Computed values

- monoclinic C<sub>11</sub>H<sub>15</sub>ClN<sub>4</sub> in P2<sub>1</sub>, #4: r2SCAN+rVV10 m<sub>e</sub>* 4.60 m_0
- tetragonal KBaUO<sub>4</sub> in I4mm, #107: r2SCAN+U m<sub>e</sub>* 2.90 m_0
- tetragonal CuPN<sub>2</sub> in I-42d, #122: r2SCAN meta-GGA m<sub>e</sub>* 0.42 m_0
- rhombohedral LiPb<sub>2</sub>GaBr<sub>6</sub> in R3, #146: r2SCAN+rVV10 m<sub>e</sub>* 1.10 m_0
- Ca3Ti5O12 in C2/c: r2SCAN+U m<sub>e</sub>* 6.80 m_0
- monoclinic NaCr(SeO<sub>4</sub>)<sub>2</sub> in C2/m, #12: r2SCAN meta-GGA m<sub>e</sub>* 2.30 m_0
- hexagonal Cs<sub>2</sub>CrCl<sub>6</sub> in P6<sub>3</sub>mc, #186: r2SCAN+U+rVV10 m<sub>e</sub>* 10.00 m_0
- triclinic CsK<sub>2</sub>B<sub>4</sub>PO<sub>10</sub> in P-1, #2: r2SCAN meta-GGA m<sub>e</sub>* 0.57 m_0
- monoclinic Si<sub>3</sub>PH<sub>9</sub> in P2<sub>1</sub>/c, #14: r2SCAN+rVV10 m<sub>e</sub>* 1.50 m_0
- cubic Ni<sub>4</sub>TiGeO<sub>8</sub> in F-43m, #216: r2SCAN+U m<sub>e</sub>* 0.43 m_0
- tetragonal CaEuH<sub>2</sub>I<sub>2</sub> in P4mm, #99: r2SCAN+rVV10 m<sub>e</sub>* 0.52 m_0
- monoclinic Ag<sub>3</sub>SiP<sub>7</sub> in P2<sub>1</sub>/m, #11: r2SCAN meta-GGA m<sub>e</sub>* 0.43 m_0
- tetragonal NaAg<sub>2</sub>Br<sub>3</sub> in I4/mmm, #139: r2SCAN+rVV10 m<sub>e</sub>* 0.26 m_0
- orthorhombic FrCoTiOF<sub>5</sub> in Imma, #74: r2SCAN+U m<sub>e</sub>* 2.00 m_0
- monoclinic Cu<sub>2</sub>NiF<sub>6</sub> in C2/c, #15: r2SCAN+U m<sub>e</sub>* 4.90 m_0
- rhombohedral BiCm<sub>3</sub>Sn<sub>4</sub>O<sub>14</sub> in R-3m, #166: r2SCAN meta-GGA m<sub>e</sub>* 0.47 m_0